First-principles data

Y2Pd3AgGe4 [P-4m2, tetragonal] | r²SCAN | colour CIELAB (L*) 75 | colour CIELAB (a*) 7 | colour CIELAB (b*) 7 | colour CIELAB (C*) 10
Heusler Ni2VAl | r²SCAN | states at the Fermi level per eV per atom of its element (Ni 3d) 0.65 | states at the Fermi level per eV per atom of its element (V 3d) 1.41 | states at the Fermi level per eV per atom of its element (Al 3p) 0.21
Eu3S2F4 [I4/mmm, tetragonal] | HSE06 | calculated band gap 0.00 eV
Ba3Ag9In2 [Immm, orthorhombic] | r²SCAN | states at the Fermi level per eV per atom of its element (Ba 5d) 0.70 | states at the Fermi level per eV per atom of its element (Ag 4d) 0.037 | states at the Fermi level per eV per atom of its element (In 5s) 0.085 | states at the Fermi level per eV per atom of its element (In 5p) 0.85
MnPd3Ge2 [Pnma, orthorhombic] | r²SCAN | elastic constant (C11) 248 GPa | elastic constant (C12) 115 GPa | elastic constant (C13) 100 GPa | elastic constant (C22) 148 GPa | elastic constant (C23) 126 GPa | elastic constant (C33) 227 GPa
La2Ni3Ga [Fmmm] | r²SCAN | volume 20.2 Å³/atom
Pr3MoO7 [P2_12_12_1, orthorhombic] | r2SCAN+U | field gradient Vzz (Mo) -3.22 ×10²¹ V/m² | field gradient's asymmetry (Mo) 0.36 | quadrupole coupling size (Mo) 1.71 MHz | highest NQR line (Mo) 0.502 MHz
TaNb2Sn [P4_2/mmc, tetragonal] | r²SCAN | resistivity times mean free path along worst axis 12.9 ×10⁻¹⁶ Ω m²
Sc6Ge2BiTe3 [C2/m, monoclinic] | r²SCAN | elastic constant (C46) -5.8 GPa
Zr6MoIn5 [P2/m] | r²SCAN | states at the Fermi level per eV per atom of its element (Zr 4d) 1.04 | states at the Fermi level per eV per atom of its element (Mo 4d) 0.58 | states at the Fermi level per eV per atom of its element (In 5s) 0.020 | states at the Fermi level per eV per atom of its element (In 5p) 0.22
C18H15Cl3N2Zn [P-1] | r2SCAN + SOC | valence spin splitting 0.00 meV | valence spin splitting coefficient α 0.00 eV Å | conduction spin splitting 0.00 meV | conduction spin splitting coefficient α 0.00 eV Å
Ag3VSe3S [R3m, rhombohedral] | HSE06 | calculated band gap 1.55 eV
Ca2RhSbO6 [P2_1/c, monoclinic] | r²SCAN | formation energy -2.18 eV/atom
Ba2TiSeS3 [Immm] | r2SCAN+rVV10 | interband ε2 (3 eV) 4.2 | interband ε2 (5 eV) 6.6
Ta2PdGa3 [P6_3/mmc, hexagonal] | r²SCAN | permittivity at 633 nm (ε1) 6.2 | permittivity at 633 nm (ε2) 19
Sc3Cu2Al4 [C2/m] | r²SCAN | mean Bader basin volume (Sc) 11.8 Å³ | mean Bader basin volume (Cu) 23.6 Å³ | mean Bader basin volume (Al) 18.5 Å³